Q: What does r2SCAN give for Cu<sub>2</sub>GeS<sub>3</sub> [#44]?
A: The size of the Ge NMR quadrupolar coupling C<sub>Q</sub> is 38.9 MHz and the highest Ge NQR frequency is 6.36 MHz.

Q: What does r2SCAN give for Au<sub>5</sub>Ba<sub>2</sub>Ge<sub>2</sub> [#123]?
A: The calculated SOC-corrected band gap is 0.00 eV.

Task: estimate the r2SCAN result for Au<sub>3</sub>CuMg [#15].
Answer: ΔH<sub>f</sub> -0.28 eV/atom

Task: estimate the r2SCAN result for Rh6IrPd [P4/mmm].
Answer: orbital-resolved DOS at E<sub>F</sub> for Rh 4d (eV⁻¹ per Rh atom) 1.14, orbital-resolved DOS at E<sub>F</sub> for Ir 5d (eV⁻¹ per Ir atom) 0.90 and orbital-resolved DOS at E<sub>F</sub> for Pd 4d (eV⁻¹ per Pd atom) 0.77